First-principles data

- a-In–Ga–Zn–O with cation ratio In:Ga:Zn = 1:4:1, O atom (bonded to 2 In and 1 Ga; 3.84 Å from the defect) at an O vacancy with one H 3.1 Å away (charge -1; as H on metal; the missing O was bonded to 3 Ga; the metals nearest to the vacant site are Ga at 1.6 Å, Ga at 2.3 Å, Ga at 2.6 Å, Ga at 3.0 Å and Zn at 3.2 Å): DFT-r2SCAN (remark: not checked against measurements; a learned potential made the glass; it may ionize in a larger cell; metals trap two of the electrons, and in HSE06 such forms are almost never as stable as charge +1; includes a lasting rearrangement of the glass; without the cell's charged background, about 0.2 eV higher per unit of positive charge; with the core hole its sign may differ) initial-state O 1s core-level binding energy shift relative to the O average in the defect-free film -0.23 eV, initial-state O 1s core-level binding energy shift relative to the same atom in the defect-free structure -0.10 eV
- amorphous In-Ga-Zn oxide (In:Ga:Zn = 2:3:1), O atom (bonded to 1 In, 2 Ga and 1 Zn; 3.63 Å from the defect) at an O vacancy (charge +2; the missing O was bonded to 1 In, 1 Ga and 1 Zn; nearest metals Zn at 2.3 Å, In at 2.4 Å, Ga at 2.6 Å, In at 3.0 Å and In at 3.2 Å): DFT-r2SCAN (remark: not checked against measurements; a learned potential made the glass; includes a lasting rearrangement of the glass; without the cell's charged background, about 0.2 eV higher per unit of positive charge; with the core hole its sign may differ) initial-state O 1s core-level binding energy shift relative to the O average in the defect-free film 0.24 eV, initial-state O 1s core-level binding energy shift relative to the same atom in the defect-free structure -0.09 eV
- indium gallium oxide (amorphous, 1 In per 5 Ga), O atom (bonded to 3 Ga; 3.71 Å from the defect) at interstitial H (charge +1; as a hydroxyl; nearest metals Ga at 2.3 Å, Ga at 2.6 Å, Ga at 2.8 Å, Ga at 2.8 Å and Ga at 2.8 Å): DFT-r2SCAN (remark: not checked against measurements; a learned potential made the glass; without the cell's charged background, about 0.2 eV higher per unit of positive charge; with the core hole its sign may differ) initial-state O 1s core-level binding energy shift relative to the O average in the defect-free film 0.17 eV, initial-state O 1s core-level binding energy shift relative to the same atom in the defect-free structure 0.34 eV
- gallium zinc oxide (amorphous, 1 Ga per 1 Zn), O atom (bonded to 3 Ga; 3.90 Å from the defect) at interstitial H (charge +1; as a hydroxyl; nearest metals Ga at 2.4 Å, Zn at 2.4 Å, Ga at 2.7 Å, Ga at 2.7 Å and Zn at 2.9 Å): DFT-r2SCAN (remark: not checked against measurements; a learned potential made the glass; includes a lasting rearrangement of the glass; without the cell's charged background, about 0.2 eV higher per unit of positive charge; with the core hole its sign may differ) initial-state O 1s core-level binding energy shift relative to the O average in the defect-free film 0.66 eV, initial-state O 1s core-level binding energy shift relative to the same atom in the defect-free structure 0.75 eV
- amorphous In-Ga-Zn oxide (In:Ga:Zn = 2:1:3), O atom (bonded to 1 In and 3 Zn; 2.90 Å from the defect) at two interstitial H from a split H2 (charge 0; as one H on metal and a hydroxyl; the metals nearest to either H are Zn at 1.7 Å, Zn at 1.8 Å, Zn at 2.2 Å, In at 2.6 Å and In at 2.8 Å): DFT-r2SCAN (remark: not checked against measurements; a learned potential made the glass; with the core hole its sign may differ) initial-state O 1s core-level binding energy shift relative to the O average in the defect-free film -0.03 eV, initial-state O 1s core-level binding energy shift relative to the same atom in the defect-free structure -0.01 eV
- InGaZnO4 (amorphous), O atom (bonded to 1 In, 1 Ga and 2 Zn; 2.37 Å from the defect) at an O vacancy holding one H (charge -1; as H on metal; the missing O was bonded to 2 In and 1 Zn; nearest metals In at 1.8 Å, In at 1.9 Å, Zn at 2.2 Å, Ga at 2.8 Å and Ga at 3.0 Å): DFT-r2SCAN (remark: not checked against measurements; a learned potential made the glass; the structure isn't a minimum in HSE06; it may ionize in a larger cell; metals trap two of the electrons, and in HSE06 such forms are almost never as stable as charge +1; without the cell's charged background, about 0.2 eV higher per unit of positive charge; with the core hole its sign may differ) initial-state O 1s core-level binding energy shift relative to the O average in the defect-free film 0.33 eV, initial-state O 1s core-level binding energy shift relative to the same atom in the defect-free structure 0.32 eV
- amorphous In-Ga oxide (In:Ga = 1:1), O atom (bonded to 3 In; 3.59 Å from the defect) at interstitial H (charge -1; as a hydroxyl; nearest metals Ga at 2.3 Å, Ga at 2.5 Å, In at 2.5 Å, In at 3.2 Å and In at 3.2 Å): DFT-r2SCAN (remark: not checked against measurements; a learned potential made the glass; metals trap two of the electrons, and in HSE06 such forms are almost never as stable as charge +1; includes a lasting rearrangement of the glass; without the cell's charged background, about 0.2 eV higher per unit of positive charge; with the core hole its sign may differ) initial-state O 1s core-level binding energy shift relative to the O average in the defect-free film -0.37 eV, initial-state O 1s core-level binding energy shift relative to the same atom in the defect-free structure -0.19 eV